Simulation summary

Within r²SCAN+rVV10, a free-standing (-101) slab of monoclinic (P21/c) ZrO<sub>2</sub> with 8 cation layers (both in-plane lattice parameters strained by -1.5%, bare faces) (remark: not checked against measurements; the k-mesh can miss a band edge) is found to have a χ (bulk CBM, two-surface average) of 2.73 eV.
a free-standing (100) slab of monoclinic (P21/c) HfO<sub>2</sub> with 6 cation layers (both in-plane lattice parameters strained by -3%, bare faces) was studied in r²SCAN+rVV10 (remark: not checked against measurements; the k-mesh can miss a band edge), where its χ (bulk CBM, two-surface average) equals 2.96 eV.
Within HSE06 on r²SCAN+rVV10 geometries, a freestanding (101)-oriented rutile TiO<sub>2</sub> (P42/mnm) film 6 cation layers thick (both in-plane lattice parameters strained by -2%, bare faces) (remark: not checked against measurements; the k-mesh can miss a band edge) is found to have a χ (bulk CBM, two-surface average) of 4.29 eV.
an antipolar Pbca Hf<sub>0.5</sub>Zr<sub>0.5</sub>O<sub>2</sub> (100) slab in vacuum (2 cation layers) (Miller indices referred to a 10.0 × 5.2 × 5.1 Å cell, alternating Hf and Zr planes, clean surface) was studied in one-shot HSE06 on r²SCAN+rVV10 orbitals and geometries (remark: not checked against measurements; the k-mesh can miss a band edge), where its χ (bulk CBM, two-surface average) equals 2.45 eV.